formula & system & theory & remark & result \\
\hline
O-vacancy complex with 2 N in place of 2 neighboring O, near the interface between amorphous Al$_{2}$O$_{3}$ and the amorphous InGaZnO$_{4}$ beneath it & 0.4 Å into the amorphous Al2O3 from interface 2 & hybrid DFT (HSE06) & one site in one model; the defect moves or rebonds away from this site & net spin polarization N↑ − N↓ in charge state +1 1 Bohr magnetons; largest local magnetic moment by Hirshfeld analysis, on N, charge state +1 0.76 Bohr magnetons \\
near-interface O vacancy with added NH, for a-Al$_{2}$O$_{3}$ on a-InGa$_{3}$Zn$_{2}$O$_{8}$ & 0.7 Å into the amorphous Al2O3 from interface 1 & hybrid DFT (HSE06) & one site in one model & net spin polarization N↑ − N↓ in charge state 0 0.00 Bohr magnetons \\
vanadium on Mo's site in free-standing monolayer MoS2 (2H) under 2% biaxial compression & - & hybrid DFT (HSE06) & such sites, shapes and spins missed their lab check & overall spin moment when the charge is -1 0.0 Bohr magnetons; V–S bond length to the nearest neighbor (q = -1) 2.32 Å; Bader partial charge on the V atom, cell charge -1 1.44 e \\
SiO2 on Si(001) (model 3) & Si dangling bond (backed by three Si, a centre of the Pb family) with P in place of the Si near the interface, 0.9 Å into the Si from interface 1 & hybrid DFT (HSE06) & one site in one model & net spin polarization N↑ − N↓ in charge state 0 0.00 Bohr magnetons; length of the shortest bond formed by the P atom, with Si, charge state 0 2.241 Å; Q(P) from IAO analysis, charge state 0 -0.28 e \\
free-standing 2H-WSe$_{2}$ monolayer with an Fe interstitial inside the layer & - & hybrid DFT (HSE06) & the same atoms are lower as another defect; such sites, shapes and spins missed their lab check & overall spin moment when the charge is +2 2 Bohr magnetons; Fe–W bond length to the nearest neighbor (q = +2) 2.30 Å; Bader partial charge on the Fe atom, cell charge +2 0.36 e; overall spin moment when the charge is +1 3 Bohr magnetons; Fe–W bond length to the nearest neighbor (q = +1) 2.29 Å; Bader partial charge on the Fe atom, cell charge +1 0.36 e \\
single Br atom on freestanding graphene with a pore formed by removing one C₆ ring and replacing the 6 edge atoms with N & at the transition state for passing through & rev-vdW-DF2 on r2SCAN+rVV10 geometries & the spin state depends on the k-mesh & magnetic moment from the integrated net spin density 2 Bohr magnetons \\
substitutional W on an In site with added H near the amorphous Al$_{2}$O$_{3}$/amorphous In$_{3}$GaZn$_{2}$O$_{8}$ interface & 6.5 Å into the amorphous In3GaZn2O8 from interface 1 & hybrid DFT (HSE06) & one site in one model & net spin polarization N↑ − N↓ in charge state +3 1 Bohr magnetons; largest local magnetic moment by Hirshfeld analysis, on W, charge state +3 0.76 Bohr magnetons \\
C vacancy with 3 N in place of 3 Si beside it near the interface of SiO2 on the polar faces of 4H-SiC & 3.8 Å into the 4H-SiC from interface 1, the Si face, (0001), of 4H-SiC against SiO2 & hybrid DFT (HSE06) & one site in one model; a broken-symmetry spin state & net spin polarization N↑ − N↓ in charge state +3 0.00 Bohr magnetons; largest local magnetic moment by Hirshfeld analysis, on C, charge state +3 -0.49 Bohr magnetons \\
adsorbed Ti atom (Ti_ad) on free-standing monolayer 1T-PtS$_{2}$ & - & hybrid DFT (HSE06) & the same atoms are lower as another defect; such sites, shapes and spins missed their lab check & overall spin moment when the charge is +2 2 Bohr magnetons; Ti–S bond length to the nearest neighbor (q = +2) 2.47 Å; elevation of the titanium atom above the sheet's outer plane of atoms with charge +2 1.48 Å; Bader partial charge on the Ti atom, cell charge +2 1.46 e; Ti–S bond length to the nearest neighbor (q = +1) 2.16 Å; Bader partial charge on the Ti atom, cell charge +1 1.74 e \\
O vacancy near the monoclinic-HfO$_{2}$(001)/amorphous-SiO$_{2}$ interface & 0.2 Å into the monoclinic HfO2 from interface 1, at a site bonded to 2 Hf + 1 Si & hybrid DFT (HSE06) & one site in one model & net spin polarization N↑ − N↓ in charge state +1 1 Bohr magnetons; minimum Si-Hf distance across the vacancy (q = +1) 3.46 Å; largest local magnetic moment by Hirshfeld analysis, on Si, charge state +1 0.56 Bohr magnetons \\
near-interface O vacancy with added NH, for a-HfO$_{2}$ on a-InGa$_{3}$Zn$_{2}$O$_{8}$ & 0.2 Å into the amorphous HfO2 from interface 1 & hybrid DFT (HSE06) & one site in one model & net spin polarization N↑ − N↓ in charge state 0 0.00 Bohr magnetons \\
missing O atom with F added, near the boundary of amorphous Al$_{2}$O$_{3}$ on amorphous InGaZn$_{4}$O$_{7}$ & 0.2 Å into the amorphous Al2O3 from interface 1 & hybrid DFT (HSE06) & one site in one model & net spin polarization N↑ − N↓ in charge state +1 0.00 Bohr magnetons; length of the shortest bond formed by the F atom, with Al, charge state +1 1.84 Å; Q(F) from IAO analysis, charge state +1 -0.63 e \\